At the r2SCAN meta-GGA level, Ba2ZnAs2 [Ibam] shows a formation enthalpy of -1.2 eV/atom. According to r2SCAN meta-GGA, Cr2AlSi3 [P4mm] has a formation enthalpy of -0.2 eV/atom. At the r2SCAN meta-GGA level, Rb3C6F2 [P-3m1] shows a formation enthalpy of -1.1 eV/atom. At the r2SCAN meta-GGA level, YNiSi2 (yttrium nickel silicide) [Cmcm] shows a formation enthalpy of -0.9 eV/atom. At the r2SCAN+rVV10 level, GaAlS2 [R3m] shows a formation enthalpy of -0.9 eV/atom. According to r2SCAN+rVV10, KAsS2 [Cc] has a formation enthalpy of -0.8 eV/atom. According to r2SCAN meta-GGA, Cs5Co9CuAs10 (cesium cobalt copper arsenide) [P4/n] has a formation enthalpy of -0.3 eV/atom. At the r2SCAN meta-GGA level, CsTlP2S6 [Imm2] shows a formation enthalpy of -0.6 eV/atom.